compound; space group; theory; energy of formation [eV/atom]
Cs2GeP2; Ibam; r2SCAN; -0.52
ErCdGa; P-62m; r2SCAN; -0.59